Relaxed structures from a DFT study of Sn at the (11-24)[1-100] symmetric tilt grain boundary in hcp Ru

They can include metastable forms and reference structures, such as a clean host or a free molecule. Learned potentials proposed many of the starting structures, and made any amorphous part.

A slab (Ru119Sn), relaxed in r2SCAN with the first 20 atoms held:
120
Lattice="4.6836 -6.8859 0 4.6836 6.8859 0 0 0 37.31" pbc="T T F"
Ru 4.282 -0.715 16.455
Ru 2.748 2.728 16.455
Ru 7.431 2.728 16.455
Ru 4.282 6.171 16.455
Ru 5.079 -5.176 17.073
Ru 1.951 -1.733 17.073
Ru 6.635 -1.733 17.073
Ru 5.079 1.71 17.073
Ru 4.288 -2.728 18.237
Ru 2.741 0.715 18.237
Ru 7.425 0.715 18.237
Ru 4.289 4.158 18.237
Ru 5.077 -5.18 19.399
Ru 1.953 -1.737 19.399
Ru 6.638 -1.737 19.399
Ru 5.076 1.706 19.399
Ru 4.279 -0.718 20.015
Ru 2.751 2.725 20.015
Ru 7.434 2.725 20.015
Ru 4.279 6.168 20.015
Sn 6.546 -0.703 5.401
Ru 4.238 -1.762 6.471
Ru 2.73 1.713 6.486
Ru 7.447 1.75 6.458
Ru 4.307 5.178 6.467
Ru 1.95 -2.765 7.249
Ru 6.66 -2.774 7.244
Ru 5.023 0.707 7.247
Ru 5.071 -6.19 7.276
Ru 4.341 -3.805 7.978
Ru 2.718 -0.379 7.973
Ru 4.296 3.093 7.978
Ru 7.426 -0.356 8.06
Ru 5.082 -1.441 8.842
Ru 6.627 1.994 8.845
Ru 1.945 1.999 8.866
Ru 5.081 5.456 8.864
Ru 4.303 -5.941 9.718
Ru 2.738 -2.519 9.69
Ru 7.413 -2.499 9.703
Ru 4.288 0.933 9.711
Ru 5.075 -3.57 10.54
Ru 1.958 -0.137 10.54
Ru 5.073 3.308 10.527
Ru 6.635 -0.135 10.553
Ru 4.298 -1.19 11.355
Ru 2.736 2.251 11.367
Ru 7.415 2.255 11.361
Ru 4.295 5.693 11.366
Ru 5.09 -5.692 12.219
Ru 1.944 -2.251 12.21
Ru 6.627 -2.248 12.219
Ru 5.087 1.198 12.216
Ru 4.302 -3.311 13.049
Ru 2.728 0.13 13.051
Ru 7.412 0.135 13.057
Ru 4.302 3.577 13.054
Ru 5.074 -0.923 13.898
Ru 1.956 2.519 13.899
Ru 6.637 2.52 13.898
Ru 5.077 5.964 13.896
Ru 4.259 -5.427 14.679
Ru 2.771 -1.986 14.677
Ru 7.454 -1.986 14.677
Ru 4.259 1.455 14.676
Ru 5.048 -3.057 15.61
Ru 1.982 0.386 15.612
Ru 6.666 0.385 15.611
Ru 5.048 3.829 15.612
Ru 5.047 -3.056 20.857
Ru 1.984 0.386 20.858
Ru 6.667 0.388 20.855
Ru 5.046 3.831 20.856
Ru 4.258 -5.437 21.796
Ru 2.772 -1.99 21.793
Ru 7.455 -1.992 21.796
Ru 4.262 1.451 21.798
Ru 5.075 -0.931 22.578
Ru 1.956 2.513 22.578
Ru 6.639 2.515 22.575
Ru 5.076 5.956 22.573
Ru 4.303 -3.316 23.422
Ru 2.728 0.13 23.425
Ru 7.408 0.127 23.427
Ru 4.303 3.569 23.424
Ru 5.083 -5.682 24.245
Ru 1.947 -2.244 24.244
Ru 6.628 -2.237 24.247
Ru 5.085 1.195 24.252
Ru 4.298 -1.199 25.114
Ru 2.733 2.25 25.113
Ru 7.421 2.248 25.107
Ru 4.292 5.69 25.105
Ru 5.077 -3.587 25.937
Ru 1.953 -0.126 25.931
Ru 6.638 -0.132 25.95
Ru 5.08 3.305 25.925
Ru 4.291 -5.963 26.769
Ru 2.723 -2.502 26.767
Ru 7.417 -2.507 26.777
Ru 4.304 0.926 26.769
Ru 5.085 -1.443 27.614
Ru 1.951 2.02 27.621
Ru 6.633 1.993 27.606
Ru 5.086 5.437 27.589
Ru 4.276 -3.847 28.431
Ru 2.741 -0.372 28.442
Ru 4.289 3.049 28.435
Ru 7.39 -0.369 28.515
Ru 5.047 -6.193 29.3
Ru 1.96 -2.729 29.317
Ru 6.661 -2.749 29.299
Ru 5.085 0.687 29.272
Ru 4.271 -1.761 30.032
Ru 7.383 1.795 30.035
Ru 4.35 5.173 29.98
Ru 2.737 1.761 30.084
Ru 5.101 -4.111 30.783
Ru 1.96 -0.634 30.807
Ru 5.074 2.752 30.791

A slab (Ru119Sn, net moment 3.4 μB), relaxed in r2SCAN with the first 20 atoms held:
120
Lattice="4.6836 -6.8859 0 4.6836 6.8859 0 0 0 37.31" pbc="T T F"
Ru 4.282 -0.715 16.455
Ru 2.748 2.728 16.455
Ru 7.431 2.728 16.455
Ru 4.282 6.171 16.455
Ru 5.079 -5.176 17.073
Ru 1.951 -1.733 17.073
Ru 6.635 -1.733 17.073
Ru 5.079 1.71 17.073
Ru 4.288 -2.728 18.237
Ru 2.741 0.715 18.237
Ru 7.425 0.715 18.237
Ru 4.289 4.158 18.237
Ru 5.077 -5.18 19.399
Ru 1.953 -1.737 19.399
Ru 6.638 -1.737 19.399
Ru 5.076 1.706 19.399
Ru 4.279 -0.718 20.015
Ru 2.751 2.725 20.015
Ru 7.434 2.725 20.015
Ru 4.279 6.168 20.015
Ru 4.287 -1.723 6.493
Ru 2.743 1.72 6.493
Ru 7.427 1.72 6.493
Ru 4.287 5.163 6.493
Ru 5.059 -6.206 7.266
Ru 1.97 -2.763 7.266
Ru 6.654 -2.763 7.266
Ru 5.059 0.68 7.266
Ru 4.314 -3.807 7.983
Ru 2.715 -0.365 7.982
Ru 7.399 -0.365 7.982
Ru 4.314 3.079 7.983
Ru 5.087 -1.439 8.864
Ru 1.944 2.005 8.864
Ru 6.628 2.004 8.864
Ru 5.087 5.447 8.864
Ru 4.294 -5.95 9.701
Ru 2.736 -2.508 9.701
Ru 7.42 -2.508 9.701
Ru 4.294 0.935 9.701
Ru 5.073 -3.574 10.542
Ru 1.957 -0.13 10.541
Ru 6.641 -0.13 10.542
Ru 5.073 3.312 10.542
Ru 4.295 -1.191 11.364
Ru 2.735 2.251 11.365
Ru 7.418 2.251 11.365
Ru 4.295 5.694 11.364
Ru 5.086 -5.691 12.215
Ru 1.944 -2.248 12.215
Ru 6.628 -2.248 12.215
Ru 5.086 1.194 12.215
Ru 4.302 -3.312 13.053
Ru 2.728 0.132 13.053
Ru 7.412 0.132 13.053
Ru 4.301 3.574 13.053
Ru 5.075 -0.923 13.898
Ru 1.955 2.52 13.898
Ru 6.639 2.52 13.898
Ru 5.075 5.963 13.898
Ru 4.259 -5.429 14.676
Ru 2.771 -1.987 14.677
Ru 7.455 -1.987 14.677
Ru 4.259 1.457 14.677
Ru 5.048 -3.056 15.612
Ru 1.982 0.387 15.612
Ru 6.666 0.387 15.612
Ru 5.048 3.83 15.612
Ru 5.047 -3.056 20.858
Ru 1.983 0.385 20.858
Ru 6.667 0.389 20.854
Ru 5.046 3.831 20.856
Ru 4.259 -5.437 21.794
Ru 2.773 -1.99 21.794
Ru 7.454 -1.993 21.796
Ru 4.261 1.449 21.797
Ru 5.075 -0.933 22.578
Ru 1.957 2.512 22.578
Ru 6.638 2.515 22.573
Ru 5.076 5.956 22.574
Ru 4.303 -3.316 23.426
Ru 2.727 0.126 23.427
Ru 7.409 0.129 23.424
Ru 4.303 3.57 23.423
Ru 5.086 -5.682 24.242
Ru 1.946 -2.248 24.249
Ru 6.632 -2.238 24.245
Ru 5.085 1.198 24.249
Ru 4.298 -1.198 25.117
Ru 2.736 2.246 25.11
Ru 7.418 2.249 25.106
Ru 4.292 5.689 25.108
Ru 5.077 -3.583 25.94
Ru 1.955 -0.131 25.936
Ru 6.633 -0.135 25.934
Ru 5.078 3.303 25.936
Ru 4.299 -5.956 26.757
Ru 2.727 -2.513 26.774
Ru 7.412 -2.507 26.785
Ru 4.3 0.927 26.763
Ru 5.082 -1.44 27.618
Ru 1.95 2.01 27.612
Ru 6.635 1.995 27.615
Ru 5.079 5.443 27.595
Ru 4.29 -3.836 28.449
Ru 7.422 -0.367 28.436
Ru 2.743 -0.386 28.459
Ru 4.284 3.066 28.451
Ru 5.056 -6.192 29.287
Ru 6.655 -2.776 29.311
Ru 1.953 -2.734 29.322
Ru 5.048 0.7 29.265
Ru 4.347 5.17 30.023
Ru 4.27 -1.756 30.062
Ru 2.727 1.741 30.069
Ru 7.392 1.817 30.077
Ru 5.101 -4.164 30.807
Ru 1.943 -0.635 30.825
Ru 5.07 2.771 30.82
Sn 6.617 -0.663 31.145
